crystal	symmetry	case	functional	remark	result
β-Si3N4(10-10) with 4.5 NH2 and 4.5 NH per nm²	-	etch step (*N)Si(OH)3 + H2O(g) + H2O(g) → *NH + H2O(g) + Si(OH)4(g) (H2O breaking the last Si-N back bond, with a second H2O as the proton's relay; once the site has reacted with 2 H2O; the site also has a dative bond to *NH2), 1.32 nm² cell	HSE06-D3(BJ)//r2SCAN+rVV10	r2SCAN+rVV10 missed its lab check on barriers; a barrierless path may exist; a higher saddle may lie on the way; a lower path may exist	E$_{act}$ (adsorbed reactants → TS) 1.35 eV; barrier height relative to the separated reactants 0.03 eV; reverse barrier from an intermediate 1.97 eV; overall activation energy (maximum energy rise from any state to any later state, desorption included) 1.86 eV
the reaction SiH3CH3* → SiH2CH3* + H* on Si-terminated C54-TiSi2(111) precovered with 10.3 Cl per nm²	-	1.36 nm² cell	harmonic transition-state theory on optB88-vdW//rev-vdW-DF2	the same calculation in rev-vdW-DF2 missed its lab check on clean surfaces' barriers; the surface itself rearranges; the layer rearranges into a lower form than its reference; the layer has a lower arrangement that the search missed; the barrier may be too high, as the path starts above the reactants' lowest state; counts from the reactant's rearranged layer; the top may be too high, as its layer is in a higher form than the reactant's; may include a further rebuilding of the surface	decadic logarithm of the forward rate coefficient in s⁻¹ at 200 °C -6.3; decadic logarithm of the forward rate coefficient in s⁻¹ at 300 °C -3.3; decadic logarithm of the forward rate coefficient in s⁻¹ at 400 °C -1.1
amorphous indium zinc oxide with an atomic In:Zn ratio of 2:1	-	In atom (bonded to 5 O; to 6 O without the defect; 3.43 Å from the defect) at an O vacancy (charge 0; the missing O was bonded to 3 In; nearest metals In at 1.9 Å, In at 2.0 Å, In at 2.5 Å, Zn at 3.0 Å and Zn at 3.1 Å)	DFT-r2SCAN	not checked against measurements; a learned potential made the glass; with the core hole its sign may differ	ΔE$_{B}$(In 1s, initial state) with respect to the pristine-film In average 0.43 eV; defect-induced initial-state shift in the In 1s binding energy of the same atom 0.23 eV
the transition state of the gas-phase oxidative addition Mo(CH2CHCH2)Cp(CO) + CH4 → MoH(CH2CHCH2)(CH3)Cp(CO)	-	singlet path	ωB97X-D3(BJ)	-	distance between the C and H atoms of the bond being broken 1.55 Å; C–H Mayer BO (bond being broken) 0.29; forming Mo–C bond length 2.29 Å; MBO of the forming Mo–C bond 0.77; forming Mo–H bond length 1.69 Å; MBO of the forming Mo–H bond 0.52
H-terminated Si(110) (apart from the reaction site)	-	band of the Si-H stretch of SiH bonded to three Si (2 modes per cell) beside the reacting site before the step Si2H6(g) → SiH3* + SiH3* (at two bonded surface atoms (bare Ge and bare Ge)), 1.3 nm² surface cell	r2SCAN+rVV10	-	mean internuclear distance r of the bonds taking part in the stretch 1.496 Å; bond-parallel Cartesian force constant k$_{∥}$ between the two bonded atoms 15.7 eV/Å²
zinc-blende AlP	F-43m	Bi on Al's site, in the growth that favours it most, with chemical potentials relative to the elements of 0 eV for Bi and -1.49 eV for Al	r2SCAN with HSE06 band edges	not checked against measurements	ΔE$_{f}$(q = +2) with the Fermi energy at the VBM -0.19 eV; ΔE$_{f}$(q = +1) with the Fermi energy at the VBM 0.48 eV; ΔE$_{f}$(q = 0) with the Fermi energy at the VBM 1.83 eV; ΔE$_{f}$(q = -1) with the Fermi energy at the VBM 4.58 eV; formation energy for E$_{F}$ in the middle of the band gap 1.62 eV
indium phosphide (InP)	F$\bar{4}$3m, #216	P PKA, PKA coordinated by 4 In, 144-atom supercell, 0 K, recoil direction [-0.2 -1 -0.57], 29° from the direction to a bonded neighbor, impact parameter 1.2 Å with the In atom 2.2 Å ahead	r2SCAN molecular dynamics	not checked against measurements	excess energy of the relaxed damaged cell over the undamaged cell following a recoil of 14.3 eV 5.24 eV
Pca2₁ HfO$_{2}$ with 12.5% Y on cation sites, compensated by vacancies on 3.12% of O sites	-	single-domain (001) epitaxial film at -2% in-plane biaxial strain, single Hf$_{28}$Y$_{4}$O$_{62}$ SQS, 1 ∥ long axis, 3 ∥ polarization defined relative to the fluorite phase	DFT-PBEsol	not checked against measurements	second-order elastic constant C11 389 GPa; second-order elastic constant C22 387 GPa; second-order elastic constant C33 411 GPa; second-order elastic constant C23 150 GPa; second-order elastic constant C13 138 GPa; second-order elastic constant C12 188 GPa